{"compound": "TaTiW2", "space_group": "Fm-3m", "method": "LDA", "volume [Å³/atom]": 15.6}
{"compound": "GaIn2N6Sc3", "space_group": "Amm2", "method": "GGA-PBEsol", "mean electron mass [m_e]": 0.33}
{"compound": "F6MgTi", "space_group": "Fm-3m", "method": "LDA", "remark": "doubtful: it includes the strain energy of another functional's geometry", "energy of formation [eV/atom]": -3.71}
{"compound": "CaK2MgP2", "space_group": "P-4m2", "method": "HSE", "calculated smallest direct gap [eV]": 2.395}
{"compound": "AsSSc2", "space_group": "P63/mmc", "method": "PET-OMat-S (machine-learned potential)", "bulk modulus [GPa]": 90}
{"compound": "Sb2Se3", "space_group": "Fdd2", "method": "HSE", "energy of formation [eV/atom]": -0.18, "expt.": "Sb2Se3 (orthorhombic, Pnma): formation enthalpy -127.6 kJ/mol (298 K)"}
{"compound": "HfTe", "space_group": "Pnma", "method": "LDA", "density of states within about 0.4 eV of the Fermi level [states/eV per atom]": 0.396}
{"compound": "15R-SiC", "space_group": "R3m", "system": "+1.6% biaxial strain in the (11-20) plane, other dimensions held", "method": "DD-PBE0", "calculated smallest direct gap [eV]": 4.204, "expt.": "unstrained SiC (cubic, F-43m): smallest direct gap 6.0 eV (300 K)"}
{"compound": "Al2Cu", "space_group": "Cmmm", "method": "HSE", "energy of formation [eV/atom]": -0.05, "expt.": "Al2Cu (I4/mcm): formation enthalpy -9.75 kcal/mol (298 K)"}
{"compound": "AlCuPdZn", "space_group": "P4mm", "method": "RPA@r2SCAN", "energy of formation [eV/atom]": -0.48}
{"compound": "NbNi2", "space_group": "Fmmm", "method": "GGA-PBEsol", "remark": "doubtful: it relaxed to a cell whose proportions differ from the given one's by over 8%", "volume [Å³/atom]": 12.8}
{"compound": "AlB3W8", "space_group": "P422", "method": "GGA-PBEsol", "bulk modulus [GPa]": 316}
{"compound": "MnCo4", "space_group": "I4/m", "method": "GGA-PBEsol", "remark": "doubtful", "bulk modulus [GPa]": 202}
{"compound": "RuSbTa", "space_group": "F-43m", "method": "PET-MAD-S 1.6+D3(BJ) (machine-learned potential)", "energy of formation [eV/atom]": -0.46}
{"compound": "Cu3Ir", "space_group": "P-6m2", "method": "HISS+SOC", "calculated band gap [eV]": 0.00}
{"compound": "Pt4Si3SnTi4", "space_group": "P-43m", "method": "GGA-PBEsol", "hole mass (harmonic mean over directions) [m_e]": 0.728, "shear modulus (Hill average) [GPa]": 70.86, "Young's modulus (Hill average) [GPa]": 187.0, "highest zone-centre vibration of the computed cell [cm⁻¹]": 354.4, "energy of mixing from TiPtSn and TiPtSi in the F-43m structure [meV/atom]": 19.61, "Poisson's ratio (Hill average)": 0.319}
{"compound": "Al4GaPt", "space_group": "P4/mmm", "method": "rev-vdW-DF2", "energy of formation [eV/atom]": -0.49}
{"compound": "AlAsGa2SSe2", "space_group": "Cm", "method": "PET-OMAD-S (machine-learned potential)", "shear modulus (Hill average) [GPa]": 22.71, "Young's modulus (Hill average) [GPa]": 56.19, "highest zone-centre vibration of the computed cell [cm⁻¹]": 484.6, "energy of mixing from Ga2AlAsSe3 and Ga2AlAsS3 in the Cm structure [meV/atom]": -6.495, "Poisson's ratio (Hill average)": 0.237, "longitudinal speed of sound in a polycrystal [km/s]": 3.900}
{"compound": "Ca2LaTaO6", "space_group": "R-3", "system": "-1.6% biaxial strain in the (0001) plane", "method": "r²SCAN", "static permittivity": 28.2, "expt.": "unstrained Ca(La0.5Ta0.5)O3 (alloy, perovskite, P21/c): static permittivity 23 (ceramic, microwave frequency)"}
{"compound": "MgNbGa2", "space_group": "P4/mmm", "method": "PBEsol+DMFT", "largest lasting moment of a d shell in the paramagnet [μB]": 0.138, "largest instantaneous moment of a d shell [μB]": 1.724, "mass enhancement of the quasiparticles": 1.099}
{"compound": "AlB5N6", "space_group": "P3m1", "system": "+1.5% biaxial strain in the (0001) plane", "method": "PET-OMAD-S (machine-learned potential)", "mean lattice thermal conductivity at 300 K [W/(m K)]": 156.0, "lattice thermal conductivity across the c axis at 300 K [W/(m K)]": 199.9, "lattice thermal conductivity along the c axis at 300 K [W/(m K)]": 68.00, "mean lattice thermal conductivity at 300 K with a single isotope of each element [W/(m K)]": 186.4}
{"compound": "Li2CdSiSe2STe", "space_group": "Cm", "method": "GGA-PBEsol", "remark": "doubtful", "hole mass (harmonic mean over directions) [m_e]": 1.113}
{"compound": "Hf2S6Zr", "space_group": "Cm", "system": "+1% uniaxial deformation along [100]", "method": "GGA-PBEsol", "remark": "doubtful", "static permittivity": 37.1}
{"compound": "F6ThTl2", "space_group": "P-62m", "method": "rSCAN", "remark": "doubtful: it includes the strain energy of another functional's geometry", "energy of formation [eV/atom]": -3.39}